DFT-r2SCAN run on Sm on top of CdS (0001) finished: interface energy = -3.96 J/m²
r²SCAN+rVV10 run on ErAs (100)/Ni3P (110) finished: work per unit area to separate the interface into two free surfaces = 1.98 J/m², shortest nearest-neighbor distance across the interface = 2.32 Å, contact potential difference = -0.80 eV
r²SCAN with HSE06 band edges run on Ca5Si3 on top of Si (111) (remark: this method failed its lab check) finished: φBn = 0.64 eV, φBp = 0.48 eV
r²SCAN with HSE06 band edges run on ScSi on top of O-terminated diamond (111) (remark: this method failed its lab check) finished: φBn = 2.87 eV, φBp = 2.43 eV